monoclinic HfO2 (P21/c), C on O's site next to a vacancy of O, charge -2, on the O site with 4 Hf at 2.14 to 2.25 Å by r²SCAN (remark: such values missed their lab check) -> O 1s EB(defective) − EB(pristine) in the initial-state picture for an atom 3.3 Å from the defect centre -0.50 eV, O 1s EB(defective) − EB(pristine) in the initial-state picture for an atom 3.9 Å from the defect centre -0.31 eV, O 1s EB(defective) − EB(pristine) in the initial-state picture for an atom 4.0 Å from the defect centre -0.48 eV, O 1s EB(defective) − EB(pristine) in the initial-state picture for an atom 4.7 Å from the defect centre -0.53 eV, O 1s EB(defective) − EB(pristine) in the initial-state picture for an atom 5.3 Å from the defect centre -0.59 eV
alpha-quartz SiO2 (P3221), vacancy of O, charge +2 by r²SCAN (remark: such values missed their lab check) -> ΔEB(O 1s) relative to the perfect crystal (initial state, mean of 2 atoms 1.8 Å from the defect centre) 1.92 eV, O 1s EB(defective) − EB(pristine) in the initial-state picture for an atom 1.9 Å from the defect centre 1.84 eV, initial-state O 1s BE shift vs. pristine bulk (one atom at 3.3 Å from the defect center, lower-valued of 2 distinct environments there) 1.29 eV, initial-state chemical shift of the oxygen 1s binding energy, referenced to the perfect lattice, for the atom with the higher value of 2 distinct kinds lying 3.3 Å from the centre of the defect 3.96 eV, O 1s EB(defective) − EB(pristine) in the initial-state picture for an atom 3.5 Å from the defect centre 2.79 eV, O 1s EB(defective) − EB(pristine) in the initial-state picture for an atom 3.7 Å from the defect centre 2.78 eV